Compound; Space group; Case; experiment; Theory; Remark; Theoretical E_g (direct) [eV]
chalcopyrite AgInSe2; I-42d; -; band gap = 1.24 eV (chalcopyrite, 300 K); r2SCAN+D4; -; 0.41
cadmoindite (cadmium indium sulfide); -; -; smallest direct gap = 2.62 eV (300 K, absorption); r2SCAN0; -; 3.49
hexagonal praseodymium(III) oxide; -; -; -; HSE06+D3; 4f levels left out; 5.54
Cs2CdGe3Se8; #19; geometry: r2SCAN-rVV10; band gap = 2.49 eV (orthorhombic); B3LYP; it relaxed far from the starting structure; 2.73
LaCuOS; P4/nmm; -; band gap = 3.1 eV (ZrCuSiAs type, direct); HSE06; -; 2.99
monoclinic thallium gallium diselenide; -; -; -; PBE; it relaxed far from the starting structure; 1.37
defect chalcopyrite ZnGa2S4; I-4; on the r2SCAN structure; -; HSE06; -; 3.55
rock salt strontium sulfide; #225; -; smallest direct gap = 4.83 eV (NaCl structure, 2 K, at X); B3LYP; -; 4.50